Computed values

DFT (LDA) run on Co4RuNb [F-43m], +1.5% biaxial strain in the (111) plane finished: net magnetization = 0.69 Bohr magnetons per atom
revPBE0 run on MnCaF6 [P312] finished: net magnetization = 0.38 Bohr magnetons per atom
HSEsol run on AgCo3Ca2 [R-3m] finished: net magnetization = 0.76 Bohr magnetons per atom
AM05 run on MnLaSb2 [P4/nmm] finished: net magnetization = 0.00 Bohr magnetons per atom
DFT (PBEsol) run on CdMnSSe [Pmm2], spins ferromagnetic finished: net magnetization = 1.25 Bohr magnetons per atom
DFT (PBEsol) run on corundum-type V2O3 [R-3c], +3% uniaxial strain along [11-20] finished: net magnetization = 0.43 Bohr magnetons per atom
hybrid DFT (HSE06) run on Au2Ni2TeO6 [C2/m], on the lattice of Ag2Ni2TeO6 finished: net magnetization = 0.36 Bohr magnetons per atom
AM05 run on LaTiAl2O6 [P4/mmm] finished: net magnetization = 0.10 Bohr magnetons per atom
DFT (PBEsol) run on PtMn5 [Cmmm] finished: net magnetization = 0.00 Bohr magnetons per atom
SOGGA run on Li2MnCl4 [I-42m], +2.4% biaxial strain in the (001) plane finished: net magnetization = 0.71 Bohr magnetons per atom
DFT (PBEsol) run on NiHfSr2O6 [P4/mmm], -0.75% biaxial strain in the (110) plane finished: net magnetization = 0.00 Bohr magnetons per atom
PBEsol+SOC run on ReCsCl6 [R-3m], at 2 GPa finished: net magnetization = 0.23 Bohr magnetons per atom
BEEF-vdW run on FeOCl [P2/c], on the lattice of FeOBr finished: net magnetization = 0.00 Bohr magnetons per atom
DFT (r2SCAN) run on Al2InVBa2S8 [P-42m], on the lattice of Sr2VInAl2S8 finished: net magnetization = 0.14 Bohr magnetons per atom
DFT (PBEsol) run on ZnPt4Fe [P4/mmm], -4.5% biaxial strain in the (001) plane, other dimensions held finished: net magnetization = 0.54 Bohr magnetons per atom
rSCAN run on FeCuLuBaO5 [P4mm] (remark: not the ground state) finished: net magnetization = 0.54 Bohr magnetons per atom